Calculated properties

According to r2SCAN-L, SnHg₄Se₂Te₃ (R3m) (remark: doubtful) has a DOS within ~0.2 eV of E_F of 0.256 states/eV per atom.